Calculated properties

cubic diamond (carbon), Zn at a substitutional site, charge +1, spin 3/2, about Td symmetry; HSE (remark: such values missed their lab check; not corrected for spin contamination; values under 150 MHz may be the supercell's); spin-spin dipolar zero-field splitting parameter D: 0.00 MHz; unsigned ZFS E value (electron spin dipolar term only): 0.00 MHz
3C-carborundum (F-43m), C–vacancy complex (C<sub>Si</sub>–v<sub>Si</sub>), 3C polytype, charge -1, spin 3/2, about Cs symmetry; HSE (remark: such values missed their lab check; not corrected for spin contamination; values under 150 MHz may be the supercell's); spin-spin dipolar zero-field splitting parameter D: -376 MHz; unsigned ZFS E value (electron spin dipolar term only): 103 MHz